Computed values

At the r²SCAN level, polar orthorhombic (Pca21) Hf0.5Zr0.5O2 with Ga on 6.25% of the cation sites and compensating vacancies on 1.56% of the O sites (one Hf15Zr15Ga2O63 quasi-random supercell as a single-domain (001) film, equibiaxial strain of +1%, Voigt axes set with 1 on the long axis and 3 on the polarization vector counted from the fluorite structure) (remark: not checked against measurements) shows a stiffness coefficient C11 of 260 GPa, a stiffness coefficient C22 of 371 GPa, a stiffness coefficient C33 of 377 GPa, a stiffness coefficient C23 of 122 GPa, a stiffness coefficient C13 of 79 GPa and a stiffness coefficient C12 of 90 GPa.
At the LDA level, polar orthorhombic (Pca21) Hf0.5Zr0.5O2 with Ti on 12.5% of the cation sites (one Hf14Zr14Ti4O64 quasi-random supercell as a single-domain (001) film, equibiaxial strain of +2%, Voigt axes set with 1 on the long axis and 3 on the polarization vector counted from the fluorite structure) (remark: not checked against measurements) shows a stiffness coefficient C11 of 225 GPa, a stiffness coefficient C22 of 356 GPa, a stiffness coefficient C33 of 343 GPa, a stiffness coefficient C23 of 104 GPa, a stiffness coefficient C13 of 60 GPa and a stiffness coefficient C12 of 61 GPa.
At the GGA-PBEsol level, wz-AlN:Mg,Ta with 16.7% Mg and 8.33% Ta as percentages of all cation sites (film orientation (0001), -3% biaxial strain, single quasi-random Al36Mg8Ta4N48 supercell, mono-domain) (remark: not checked against measurements) shows a stiffness coefficient C11 of 355 GPa, a stiffness coefficient C12 of 163 GPa, a stiffness coefficient C13 of 116 GPa, a stiffness coefficient C33 of 342 GPa and a stiffness coefficient C44 of 79 GPa.
At the HSE06 level, Al,Ga-codoped polar orthorhombic (Pca2_1) ZrO2 with Al on 6.25% and Ga on 6.25% of the cation sites and compensating vacancies on 3.12% of the O sites (no applied stress, random alloy modelled by one Zr28Al2Ga2O62 SQS, single-domain, axis convention: 1 the longest axis, 3 parallel to P on the fluorite-referenced branch) (remark: not checked against measurements; the polar phase is strongly distorted) shows a stiffness coefficient C11 of 270 GPa, a stiffness coefficient C22 of 368 GPa, a stiffness coefficient C33 of 365 GPa, a stiffness coefficient C23 of 126 GPa, a stiffness coefficient C13 of 77 GPa and a stiffness coefficient C12 of 108 GPa.
At the r²SCAN level, polar orthorhombic (Pca21) ZrO2 with La on 12.5% of the cation sites and Ta on 12.5% of the cation sites (stress-free, one quasi-random Zr24La4Ta4O64 cell, single domain, axis 1 the long one and 3 along the polarization as counted from fluorite) (remark: not checked against measurements; the polar phase is strongly distorted) shows a stiffness coefficient C11 of 167 GPa, a stiffness coefficient C22 of 329 GPa, a stiffness coefficient C33 of 321 GPa, a stiffness coefficient C23 of 130 GPa, a stiffness coefficient C13 of 58 GPa and a stiffness coefficient C12 of 81 GPa.
At the GGA-PBEsol level, polar orthorhombic (Pca21) HfO2 with Ba on 3.12% of the cation sites and compensating vacancies on 1.56% of the O sites (one Hf31BaO63 quasi-random supercell as a single-domain (001) film, equibiaxial strain of +3%, Voigt axes set with 1 on the long axis and 3 on the polarization vector counted from the fluorite structure) (remark: not checked against measurements) shows a stiffness coefficient C11 of -6 GPa, a stiffness coefficient C22 of 280 GPa, a stiffness coefficient C33 of 280 GPa, a stiffness coefficient C23 of 60 GPa, a stiffness coefficient C13 of -31 GPa and a stiffness coefficient C12 of -45 GPa.
According to LDA, polar orthorhombic (Pca21) HfO2 with Sc on 12.5% of the cation sites and compensating vacancies on 3.12% of the O sites ((111) film at 0% biaxial strain, one quasi-random Hf28Sc4O62 cell, single domain, axis 1 the long one and 3 along the polarization as counted from fluorite) (remark: not checked against measurements) has a stiffness coefficient C11 of 393 GPa, a stiffness coefficient C22 of 401 GPa, a stiffness coefficient C33 of 398 GPa, a stiffness coefficient C23 of 138 GPa, a stiffness coefficient C13 of 127 GPa and a stiffness coefficient C12 of 161 GPa.
At the r²SCAN+rVV10 level, polar orthorhombic (Pca21) Hf0.5Zr0.5O2 with Y on 6.25% of the cation sites and compensating vacancies on 1.56% of the O sites (one Hf15Zr15Y2O63 quasi-random supercell as a single-domain (111) film, equibiaxial strain of -3%, Voigt axes set with 1 on the long axis and 3 on the polarization vector counted from the fluorite structure) (remark: not checked against measurements) shows a stiffness coefficient C11 of 424 GPa, a stiffness coefficient C22 of 407 GPa, a stiffness coefficient C33 of 391 GPa, a stiffness coefficient C23 of 140 GPa, a stiffness coefficient C13 of 156 GPa and a stiffness coefficient C12 of 192 GPa.
At the r²SCAN+rVV10 level, wz-GaN:Ca,Ti with 16.7% Ca and 16.7% Ti as percentages of all cation sites (film orientation (0001), 0% biaxial strain, single quasi-random Ga32Ca8Ti8N48 supercell, mono-domain) (remark: not checked against measurements) shows a stiffness coefficient C11 of 262 GPa, a stiffness coefficient C12 of 129 GPa, a stiffness coefficient C13 of 110 GPa, a stiffness coefficient C33 of 242 GPa and a stiffness coefficient C44 of 68 GPa.
At the r²SCAN+rVV10 level, wurtzite AlN alloyed with In at 16.7% of the cation sites (unstressed single-domain crystal, disorder represented by a single Al40In8N48 quasirandom cell) (remark: not checked against measurements) shows a stiffness coefficient C11 of 365 GPa, a stiffness coefficient C12 of 135 GPa, a stiffness coefficient C13 of 106 GPa, a stiffness coefficient C33 of 361 GPa and a stiffness coefficient C44 of 104 GPa.
At the r²SCAN level, wz-AlN:Mg,Ti with 8.33% Mg and 8.33% Ti as percentages of all cation sites (film orientation (0001), 0% biaxial strain, single quasi-random Al40Mg4Ti4N48 supercell, mono-domain) (remark: not checked against measurements) shows a stiffness coefficient C11 of 367 GPa, a stiffness coefficient C12 of 139 GPa, a stiffness coefficient C13 of 113 GPa, a stiffness coefficient C33 of 312 GPa and a stiffness coefficient C44 of 113 GPa.
According to r²SCAN+rVV10, wurtzite Al0.75Sc0.25N with Ge on 6.25% of the cation sites and compensating vacancies on 2.08% of the cation sites (stress-free, one quasi-random Al32Sc12Ge3N48 cell, single domain) (remark: not checked against measurements) has a stiffness coefficient C11 of 319 GPa, a stiffness coefficient C12 of 143 GPa, a stiffness coefficient C13 of 117 GPa, a stiffness coefficient C33 of 242 GPa and a stiffness coefficient C44 of 98 GPa.
According to r²SCAN+rVV10, polar orthorhombic (Pca21) HfO2 with Er on 12.5% of the cation sites and compensating vacancies on 3.12% of the O sites (no applied stress, random alloy modelled by one Hf28Er4O62 SQS, single-domain, axis convention: 1 the longest axis, 3 parallel to P on the fluorite-referenced branch) (remark: not checked against measurements) has a stiffness coefficient C11 of 351 GPa, a stiffness coefficient C22 of 390 GPa, a stiffness coefficient C33 of 393 GPa, a stiffness coefficient C23 of 134 GPa, a stiffness coefficient C13 of 118 GPa and a stiffness coefficient C12 of 151 GPa.
According to LDA, Hf0.5Zr0.5O2 (polar orthorhombic, Pca2_1) with Y on 6.25% of cation sites and O-site vacancies of which 1.56% of O sites are compensating and 1.56% uncompensated (no applied stress, random alloy modelled by one Hf15Zr15Y2O62 SQS, single-domain, axis convention: 1 the longest axis, 3 parallel to P on the fluorite-referenced branch) (remark: not checked against measurements) has a stiffness coefficient C11 of 385 GPa, a stiffness coefficient C22 of 382 GPa, a stiffness coefficient C33 of 365 GPa, a stiffness coefficient C23 of 132 GPa, a stiffness coefficient C13 of 131 GPa and a stiffness coefficient C12 of 163 GPa.
At the LDA level, wurtzite AlN with Sc on 33.3% of the cation sites ((0001) film at -2% biaxial strain, one quasi-random Al32Sc16N48 cell, single domain) (remark: not checked against measurements) shows a stiffness coefficient C11 of 325 GPa, a stiffness coefficient C12 of 169 GPa, a stiffness coefficient C13 of 145 GPa, a stiffness coefficient C33 of 246 GPa and a stiffness coefficient C44 of 85 GPa.
At the GGA-PBEsol level, wurtzite AlN with In on 16.7% of the cation sites and Gd on 16.7% of the cation sites (stress-free, one quasi-random Al32In8Gd8N48 cell, single domain) (remark: not checked against measurements) shows a stiffness coefficient C11 of 265 GPa, a stiffness coefficient C12 of 125 GPa, a stiffness coefficient C13 of 109 GPa, a stiffness coefficient C33 of 263 GPa and a stiffness coefficient C44 of 73 GPa.